[PBEsol0] CuPt-type InAlP2: calculated bandgap energy = 2.7 eV [lab value: Al0.5In0.5P (alloy, F-43m): smallest direct gap = 2.61 eV (film, 6e+17 carriers per cm³, p-type cladding layer in laser structure, photoreflectance)]
[Stillinger-Weber (force field)] Cd3ZnTeSSe2 in Pm, no. 6, (2+2) SL: mean atomic volume = 27 A^3/atom
[DFT-PBE] AlGaN2 in P3m1, no. 156, (1+1) SL: calculated bandgap energy = 2.9 eV
[r²SCAN+rVV10] Bi2Te2S, freestanding sheet: calculated bandgap energy = 1.2 eV
[DFT (LDA)] Lu2Au2SnGe in P3m1, no. 156, (1+1) SL: calculated density = 12.80 g/cc, mean nearest-neighbor separation = 2.739 Å, a-axis lattice constant = 4.455 Å, lattice constant c = 7.055 Å, mean Ge–neighbor distance (10 nearest neighbors) = 2.925 Å, mean Sn–neighbor distance (10 nearest neighbors) = 2.989 Å
[DFT-PBE] PbSnSTe in R3m, no. 160: calculated bandgap energy = 0.3 eV
[DFT-PBE] Zn4TeSeS2 in P-4m2, 2 + 2 superlattice: calculated density = 4.761 g/cc, mean nearest-neighbor separation = 2.436 Å, a-axis lattice constant = 4.041 Å, lattice constant c = 22.73 Å, mean Se–neighbor distance (4 nearest neighbors) = 2.478 Å, mean Te–neighbor distance (4 nearest neighbors) = 2.615 Å
[DFT (r2SCAN)] PtPdTe2SeS in Pm, no. 6, (1+1) SL (remark: doubtful: it includes the strain energy of another functional's geometry): formation energy = -0.3 eV/atom
[DFT-PBE] tungsten diselenide, freestanding sheet, two monolayers stacked with a 180° twist, selenium over hollow sites: electron affinity (EA) = 3.5 eV
[DFT-PBEsol] Li2Al3Ag3 in Pmmm, no. 47, (1+1) SL: formation energy = -0.2 eV/atom
[RPBE+D3] InGaSSe, freestanding sheet, bilayer, 0° twist, Se atop S: calculated bandgap energy = 1.3 eV
[PBE+D3(BJ)] antimony(III) telluride, freestanding sheet, 180°-twisted bilayer, Te-on-Te stacking: binding energy per unit area between the two layers = 0.239 J m-2
[DFT (LDA)] Na2BiSbS3Te in Cm, no. 8, (1+1) SL: mean atomic volume = 24 A^3/atom
[DFT-PBEsol] Mn2FePdNi4 in P-4m2, no. 115, (1+1) SL: calculated density = 9.036 g/cc, mean nearest-neighbor separation = 2.510 Å, a-axis lattice constant = 3.569 Å, lattice constant c = 7.313 Å, mean Fe–neighbor distance (12 nearest neighbors) = 2.527 Å, mean Pd–neighbor distance (12 nearest neighbors) = 2.562 Å
[DFT-PBE] zinc-blende gallium arsenide in F-43m, no. 216: a-axis lattice constant = 5.745 Å, calculated density = 5.067 g/cc, mean nearest-neighbor separation = 2.488 Å, mean As–neighbor distance (4 nearest neighbors) = 2.488 Å [lab value: a = 5.653 Å (zincblende, table headed low temperature), density = 5.3161 g/cm³ (298 K, given as specific gravity)]
[DFT-PBEsol] SrPdPt in Imma, 1 + 1 superlattice (remark: doubtful: it includes the strain energy of another functional's geometry): formation energy = -0.7 eV/atom
[r²SCAN+D3(BJ)] tin(IV) chloride in P2/c, no. 13: a-axis lattice constant = 6.306 Å, b-axis lattice constant = 7.192 Å, lattice constant c = 6.183 Å, calculated density = 3.257 g/cc, mean nearest-neighbor separation = 2.396 Å, conventional unit-cell parameter β = 108.7 degrees
[DFT (LDA)] AgCuIn2S4 in I-4, no. 82: formation energy = -0.5 eV/atom
[r²SCAN+rVV10] LaPtGe in I41md (remark: doubtful: it includes the strain energy of another functional's geometry): formation energy = -1.2 eV/atom
[MACE-MPA-0 (machine-learned potential)] Ca4AsPO in P4/mmm, no. 123, (2+2) SL: arithmetic mean of the Voigt and Reuss shear moduli = 38.23 GPa, E_Hill = 93.90 GPa, ν (Hill average) = 0.228, longitudinal sound velocity vl (polycrystalline) = 6.074 km s⁻¹, shear sound speed (polycrystalline) = 3.605 km s⁻¹, Debye temperature ΘD from the average sound velocity = 419.4 K
[optB86b-vdW] molybdenum ditelluride, freestanding sheet (remark: doubtful: it includes the strain energy of another functional's geometry): formation energy = -0.2 eV/atom
[DFT (LDA)] VTeSe, freestanding sheet: DOS within ~0.2 eV of EF = 0.720 states/eV per atom, spin polarisation in the vicinity of the Fermi level = 0.19 %, maximum local spin moment = 0.644 Bohr magnetons
[DFT-PBE] rock-salt silver chloride: formation energy = -0.5 eV/atom [lab value: formation enthalpy = -127 kJ/mol (298.15 K)]
[DFT (r2SCAN)] Pt2GeSi in Pmc21, no. 26: a-axis lattice constant = 3.661 Å, b-axis lattice constant = 6.051 Å, lattice constant c = 5.703 Å, calculated density = 12.90 g/cc, mean nearest-neighbor separation = 2.432 Å, mean Pt–neighbor distance (10 nearest neighbors) = 2.719 Å
[DFT-PBE] GaAlSbAs in Pc, no. 7, (2+2) SL: calculated density = 4.555 g/cc, mean nearest-neighbor separation = 2.536 Å, a-axis lattice constant = 7.310 Å, b-axis lattice constant = 8.480 Å, lattice constant c = 7.311 Å, conventional unit-cell parameter β = 109.3 degrees
[SevenNet-0 (machine-learned potential)] Ta3Nb3As2P4 in Pmm2, 2 + 2 superlattice: arithmetic mean of the Voigt and Reuss shear moduli = 61.13 GPa, E_Hill = 163.8 GPa, ν (Hill average) = 0.340, longitudinal sound velocity vl (polycrystalline) = 5.277 km s⁻¹, shear sound speed (polycrystalline) = 2.599 km s⁻¹, Debye temperature ΘD from the average sound velocity = 339.6 K
[PBE+D3(BJ)] indium monotelluride, freestanding sheet, 180°-twisted bilayer, Te-on-Te stacking: a-axis lattice constant = 4.299 Å, mean nearest-neighbor separation = 2.822 Å, height difference Δz between the highest and lowest atoms = 15.27 Å, vertical separation of the two layer centers = 9.649 Å
[r²SCAN+rVV10] C, sheet: a-axis lattice constant = 2.457 Å, mean nearest-neighbor separation = 1.419 Å, height difference Δz between the highest and lowest atoms = 0.000 Å
[PBE+D3(BJ)] InGaSe2, freestanding sheet, two monolayers stacked with a 180° twist, selenium over hollow sites: a-axis lattice constant = 3.896 Å, mean nearest-neighbor separation = 2.572 Å, height difference Δz between the highest and lowest atoms = 13.22 Å, vertical separation of the two layer centers = 8.105 Å
[DFT (LDA)] ZrSSe in I212121, no. 24 (remark: doubtful: it includes the strain energy of another functional's geometry): formation energy = -1.1 eV/atom
[PBE+D3(BJ)] SnZnTe2, freestanding sheet: formation energy = -0.1 eV/atom
[PBE+D3(BJ)] NiClBr, freestanding sheet, bilayer, one layer rotated by 180°, Cl directly above Br (remark: doubtful): electron affinity (EA) = 5.0 eV